Ag₂Zn₃O₄ (P3̄m1, no. 164)
functional: DFT-r2SCAN
density: 7.83 g/cm³
energy above competing phases: 143 meV/atom
cohesive energy: 3.39 eV/atom
states at Fermi level: 0.47 per eV per atom